Computed values

* CH3 adsorbed on the (110) face of CoAl terminated by both aluminum and cobalt and already bearing 17.6 cobalt adatoms per square nanometer, 0.91 nm² cell: rev-vdW-DF2 closest C(ads)–Co(surf) contact 2.07 Å, max. C-H bond length (adsorbate) 1.13 Å